How well do first-principles methods describe SrGeO3 (Pm-3m)?

Static dielectric constant. Calculations give 18.4 with HSE06+D3, 20.8 with PBE0, 19.8 with r2SCAN+D4, 24.1 with revPBE+D3, 20.4 with DFT (r2SCAN), 23.3 with DFT (PBEsol), 17.9 with r2SCAN0, 19.1 with HSEsol, 20.9 with hybrid DFT (HSE06), 21.1 with DFT (LDA), 19.4 with r2SCAN+D3, 19.2 with r2SCANh, 19.3 with r2SCAN+rVV10 and 25.3 with B3LYP. In the lab it is 100 (perovskite, approximate, powder compact, capacitance at 100 kHz, decompressed high-pressure phase, far-IR reflectivity and capacitance).